{"formula": "CrCuSeTe", "sg": "P3m1", "case": "+0.8% axial strain in the [0001] direction", "xc": "DFT (LDA)", "D(E) averaged from about 0.2 eV below to about 0.2 eV above E_F [states/eV per atom]": 0.261, "average Fermi velocity [10⁵ m/s]": 3.316, "electron spin polarization in an energy window around E_F [%]": 67.57, "largest on-site spin moment [μB]": 3.212}